| formula | symmetry | case | theory | remark | result |
|---|---|---|---|---|---|
| Cu3Au-type Ir3Nb | - | - | PBEsol+DMFT | - | maximum long-time d-shell magnetic moment in the paramagnetic phase 0.000 μ_B; instantaneous d-shell moment (maximum over sites) 1.690 μ_B; mass enhancement m*/m 1.011 |
| tetragonal O2Ru | P4_2/mnm, #136 | - | PBEsol+DMFT | - | maximum long-time d-shell magnetic moment in the paramagnetic phase 0.680 μ_B; instantaneous d-shell moment (maximum over sites) 1.670 μ_B; mass enhancement m*/m 1.694 |
| tetragonal FeMnNi | I4mm, #107 | in the unit cell of FePdNi | PBEsol+DMFT | - | maximum long-time d-shell magnetic moment in the paramagnetic phase 3.312 μ_B; instantaneous d-shell moment (maximum over sites) 3.527 μ_B |
| cubic AsCoS | P2_13, #198 | - | PBEsol+DMFT | - | maximum long-time d-shell magnetic moment in the paramagnetic phase 0.053 μ_B; instantaneous d-shell moment (maximum over sites) 1.327 μ_B |
| hexagonal B6MoSc2 | P6/mmm, #191 | - | PBEsol+DMFT | - | maximum long-time d-shell magnetic moment in the paramagnetic phase 0.170 μ_B; instantaneous d-shell moment (maximum over sites) 1.732 μ_B; mass enhancement m*/m 1.108 |
| rhombohedral O2PbV | R-3m, #166 | under uniaxial strain of -2% in the [11-20] direction | PBEsol+DMFT | - | maximum long-time d-shell magnetic moment in the paramagnetic phase 1.949 μ_B; instantaneous d-shell moment (maximum over sites) 2.166 μ_B |
| tetragonal HfRuSi2Ti | I-4m2, #119 | - | PBEsol+DMFT | - | maximum long-time d-shell magnetic moment in the paramagnetic phase 0.137 μ_B; instantaneous d-shell moment (maximum over sites) 1.598 μ_B; mass enhancement m*/m 1.113 |
| orthorhombic Ag4MgTi | Cmmm, #65 | - | PBEsol+DMFT | - | maximum long-time d-shell magnetic moment in the paramagnetic phase 0.307 μ_B; instantaneous d-shell moment (maximum over sites) 1.748 μ_B; mass enhancement m*/m 1.212 |
| monoclinic Ge2O7Ti2 | C2/m, #12 | - | PBEsol+DMFT | - | maximum long-time d-shell magnetic moment in the paramagnetic phase 0.586 μ_B; instantaneous d-shell moment (maximum over sites) 1.321 μ_B; mass enhancement m*/m 2.432 |
| NbRu2In | Fm-3m | - | PBEsol+DMFT | - | maximum long-time d-shell magnetic moment in the paramagnetic phase 0.080 μ_B; instantaneous d-shell moment (maximum over sites) 1.651 μ_B |
| hexagonal C2GeTi4Zn | P-6m2, #187 | - | PBEsol+DMFT | - | maximum long-time d-shell magnetic moment in the paramagnetic phase 0.086 μ_B; instantaneous d-shell moment (maximum over sites) 1.567 μ_B; mass enhancement m*/m 1.112 |
| tetragonal Al2TiW5 | P-4m2, #115 | - | PBEsol+DMFT | - | maximum long-time d-shell magnetic moment in the paramagnetic phase 0.101 μ_B; instantaneous d-shell moment (maximum over sites) 1.598 μ_B; mass enhancement m*/m 1.035 |
| tetragonal AlCo3 | I4/mmm, #139 | - | PBEsol+DMFT | - | maximum long-time d-shell magnetic moment in the paramagnetic phase 1.492 μ_B; instantaneous d-shell moment (maximum over sites) 1.822 μ_B; mass enhancement m*/m 3.813 |
| orthorhombic NiSiZn | Pmmm, #47 | - | PBEsol+DMFT | - | maximum long-time d-shell magnetic moment in the paramagnetic phase 0.041 μ_B; instantaneous d-shell moment (maximum over sites) 0.925 μ_B; mass enhancement m*/m 1.074 |
| cubic Al3Ti | - | - | PBEsol+DMFT | - | maximum long-time d-shell magnetic moment in the paramagnetic phase 0.152 μ_B; instantaneous d-shell moment (maximum over sites) 1.655 μ_B; mass enhancement m*/m 1.127 |
| orthorhombic Fe2OsRuSi4Sr2 | C222, #21 | - | PBEsol+DMFT | not the ground state | maximum long-time d-shell magnetic moment in the paramagnetic phase 1.243 μ_B; instantaneous d-shell moment (maximum over sites) 2.038 μ_B; mass enhancement m*/m 2.201 |
| PdNi2In | P4/mmm | - | PBEsol+DMFT | - | maximum long-time d-shell magnetic moment in the paramagnetic phase 0.310 μ_B; instantaneous d-shell moment (maximum over sites) 1.007 μ_B; mass enhancement m*/m 2.208 |
| tetragonal NbNi | P4/mmm, #123 | - | PBEsol+DMFT | - | maximum long-time d-shell magnetic moment in the paramagnetic phase 0.138 μ_B; instantaneous d-shell moment (maximum over sites) 1.744 μ_B; mass enhancement m*/m 1.267 |
| D03 Fe3Ga | - | - | PBEsol+DMFT | - | maximum long-time d-shell magnetic moment in the paramagnetic phase 2.352 μ_B; instantaneous d-shell moment (maximum over sites) 2.629 μ_B |
| CoCN2 | P63/mmc | - | PBEsol+DMFT | - | maximum long-time d-shell magnetic moment in the paramagnetic phase 0.419 μ_B; instantaneous d-shell moment (maximum over sites) 1.371 μ_B; mass enhancement m*/m 1.810 |
| trigonal C2Hf3Si2Ti | P3m1, #156 | - | PBEsol+DMFT | - | maximum long-time d-shell magnetic moment in the paramagnetic phase 0.076 μ_B; instantaneous d-shell moment (maximum over sites) 1.552 μ_B; mass enhancement m*/m 1.031 |
| tetragonal NbSe4Zr | I-4m2, #119 | - | PBEsol+DMFT | - | maximum long-time d-shell magnetic moment in the paramagnetic phase 0.175 μ_B; instantaneous d-shell moment (maximum over sites) 1.720 μ_B; mass enhancement m*/m 1.102 |
| tetragonal Co2PtSc | P4/mmm, #123 | under 10 GPa pressure | PBEsol+DMFT | - | maximum long-time d-shell magnetic moment in the paramagnetic phase 0.851 μ_B; instantaneous d-shell moment (maximum over sites) 1.595 μ_B; mass enhancement m*/m 2.395 |
| tetragonal Ag4RuTi3 | P4/mmm, #123 | - | PBEsol+DMFT | - | maximum long-time d-shell magnetic moment in the paramagnetic phase 0.662 μ_B; instantaneous d-shell moment (maximum over sites) 1.787 μ_B; mass enhancement m*/m 1.427 |
| hexagonal AsNTi3 | P6_3/mmc, #194 | - | PBEsol+DMFT | - | maximum long-time d-shell magnetic moment in the paramagnetic phase 0.266 μ_B; instantaneous d-shell moment (maximum over sites) 1.605 μ_B; mass enhancement m*/m 1.318 |
| tetragonal HfSiTi | I4/mmm, #139 | - | PBEsol+DMFT | - | maximum long-time d-shell magnetic moment in the paramagnetic phase 0.284 μ_B; instantaneous d-shell moment (maximum over sites) 1.654 μ_B; mass enhancement m*/m 1.223 |
| tetragonal InV2 | I4/mmm, #139 | - | PBEsol+DMFT | - | maximum long-time d-shell magnetic moment in the paramagnetic phase 0.268 μ_B; instantaneous d-shell moment (maximum over sites) 1.941 μ_B; mass enhancement m*/m 1.381 |
| Ti3TaIr2 | Cmmm | - | PBEsol+DMFT | - | maximum long-time d-shell magnetic moment in the paramagnetic phase 0.087 μ_B; instantaneous d-shell moment (maximum over sites) 1.586 μ_B; mass enhancement m*/m 1.083 |
| cubic AgF6PdRb2 | Fm-3m, #225 | - | PBEsol+DMFT | - | maximum long-time d-shell magnetic moment in the paramagnetic phase 1.177 μ_B; instantaneous d-shell moment (maximum over sites) 1.565 μ_B; mass enhancement m*/m 3.191 |
| Ti4Zn | I4/mmm | - | PBEsol+DMFT | - | maximum long-time d-shell magnetic moment in the paramagnetic phase 0.243 μ_B; instantaneous d-shell moment (maximum over sites) 1.718 μ_B; mass enhancement m*/m 1.220 |
| Lu3CoNi2 | P4/mmm | - | PBEsol+DMFT | - | maximum long-time d-shell magnetic moment in the paramagnetic phase 0.473 μ_B; instantaneous d-shell moment (maximum over sites) 1.496 μ_B; mass enhancement m*/m 1.565 |
| tetragonal AuMoZr2 | P4/mmm, #123 | +0.75% [100]/[001] shear strain | PBEsol+DMFT | - | maximum long-time d-shell magnetic moment in the paramagnetic phase 0.090 μ_B; instantaneous d-shell moment (maximum over sites) 1.704 μ_B; mass enhancement m*/m 1.040 |